Calculated properties

Within LDA (VWN), CoPd2Ni (P4/mmm) is found to have a computed E_gap of 0.00 eV.
CoNi2Si6 (Immm) (at 2.5 GPa) was studied in DFT-r2SCAN, where its volume equals 12.5 Å3/atom.
Pt3Au (Pm-3m) was studied in WC, where its DOS within ~0.2 eV of EF equals 1.038 states/eV per atom and its ⟨vF⟩ equals 4.069 10⁵ m/s.
NbMoSSe3 (P3m1) was studied in PBE+D3(BJ), where its a equals 3.311 Å, its c equals 12.45 Å, its ρ equals 6.432 g/cm³, its ⟨dNN⟩ equals 2.518 Å, its shortest Se–X distance (X in the first shell) equals 2.543 Å and its longest Se–X distance (X = first-shell neighbor) equals 2.573 Å.
Cs2NaAuCl6 (I4/mmm) (under biaxial strain of +2.4% in the (110) plane) was studied in HSE06@PBE, where its computed E_gap equals 2.25 eV.
ordered Hf0.5Ti0.5Te2 (P-4m2) was studied in MACE-MPA-0 (machine-learned potential), where its lowest zone-center optical phonon frequency (negative if imaginary) equals -44.34 cm^-1.
InAuSb2 (R3m) was studied in PET-OMat-S (machine-learned potential), where its volume equals 32.9 Å3/atom.
Within rev-vdW-DF2, SbAlO3 (P4mm) (lattice fixed to that of SbFeO3) is found to have a computed E_gap of 1.13 eV.
Within DFT-PBE, Nb2W3C2N3 (P-6m2) is found to have a volume of 10.7 Å3/atom.
A free-standing 2D crystal of GeSSe (in-plane εxx = εyy = +0.8%) was studied in DFT-PBEsol, where its E_strain equals 0.620 meV atom⁻¹.
Within PET-OMat-S (machine-learned potential), LiH2OCl (Cmcm) (-0.75% biaxial strain in the (100) plane) is found to have a lowest zone-center optical phonon frequency (negative if imaginary) of -36.48 cm^-1.
Within DFT-PBEsol, NbZrSi2O8 (I-4m2) (+1.2% uniaxial strain along [001]) is found to have a DOS within ~0.4 eV of EF of 0.250 states/eV per atom, an E_strain of 1.854 meV atom⁻¹ and a tension-positive uniaxial stress of 4.696 GPa.
Within DFT-PBEsol, GeHfO4 (P312) is found to have a heat of formation of -2.50 eV/atom.
Within DFT-PBE, ordered VSi0.5Ge0.5 (Pmmm) is found to have a heat of formation of -0.19 eV/atom.
MnFePd3Ni3 (P-4m2) (under biaxial strain of +2% in the (001) plane) was studied in DFT-PBEsol, where its ε⊥ (normal to the (001) plane) equals -2.339 %.
GaPb3 (P6_3/mmc) (under biaxial strain of +2% in the (0001) plane) was studied in DFT-PBE, where its DOS within ~0.2 eV of EF equals 0.584 states/eV per atom and its half-trace of the in-plane stress tensor (compression negative) equals 1.240 GPa.
Within PBE+D3(BJ), AlB5N4P2 (Amm2) (at 4.5 gigapascals) is found to have a conduction-band effective mass of 0.21 m_e.
VRuSi (F-43m) was studied in rSCAN, where its DOS within ~0.2 eV of EF equals 1.505 states/eV per atom and its ⟨vF⟩ equals 2.382 10⁵ m/s.
Ga3Nb3N8 (Pm) (under biaxial strain of -1% in the (100) plane) was studied in DFT-PBE, where its longest Ga–X distance (X = first-shell neighbor) equals 2.015 Å and its ε⊥ (normal to the (100) plane) equals 0.957 %.
WNbAl10 (P312) (uniaxial [0001] strain of -3%) was studied in DFT-PBEsol, where its E_strain equals 10.51 meV atom⁻¹ and its tension-positive uniaxial stress equals -7.161 GPa.
CrBr2 (P-1) was studied in PBE+D3(BJ), where its volume equals 25.6 Å3/atom.
Within DFT-r2SCAN, ScTiO3 (R3m) is found to have a DOS within ~0.2 eV of EF of 0.472 states/eV per atom.
A sheet of Sn2S3Se was studied in DFT-PBEsol, where its direction-averaged hole mass mh (harmonic mean) equals 0.319 m_e.
ordered PtS0.5Se1.5 (P2_1/m) was studied in r²SCAN+D3(BJ), where its volume equals 20.5 Å3/atom.
Within GFN1-xTB (tight binding), LiPt7 (Fm-3m) is found to have a compression modulus of 177 GPa.
FePtNi2 (P2/m) (under biaxial strain of +2.25% in the (010) plane) was studied in WC, where its magnetic moment equals 1.16 μB per atom.
Li4CaB2O6 (Pnnm) (under biaxial strain of +3% in the (100) plane) was studied in DFT-PBE, where its longest Ca–X distance (X = first-shell neighbor) equals 2.453 Å and its ε⊥ (normal to the (100) plane) equals -2.044 %.
Within WC, PtNiGeSi (Pm) (at 5 GPa) is found to have a DOS within ~0.2 eV of EF of 0.338 states/eV per atom.
Within r²SCAN+rVV10, AlBNP (P-6m2) is found to have a lowest zone-center optical phonon frequency (negative if imaginary) of 100.6 cm^-1.
HfZr2C2N (P3m1) was studied in DFT-PBEsol, where its DOS within ~0.2 eV of EF equals 0.170 states/eV per atom, its directionally averaged bare plasma frequency equals 5.218 eV, its intraband plasma energy for polarisation parallel to the basal plane equals 5.653 eV, its free-carrier plasma energy in the c direction equals 4.217 eV, its ρ0λ averaged over transport directions equals 15.54 10⁻¹⁶ Ω m² and its in-plane ρλ product equals 13.26 10⁻¹⁶ Ω m².
ordered GaSe0.5S0.5 (P-6m2) (P-6m2 atomic arrangement with 0% mixed pairs) was studied in PBE+D3(BJ), where its heat of formation equals -0.64 eV/atom.
Within GFN1-xTB (tight binding), fluorite-type nickel disilicide (under biaxial strain of -0.75% in the (001) plane) (remark: without LO-TO splitting) is found to have a top zone-centre optical mode of 199 cm^-1.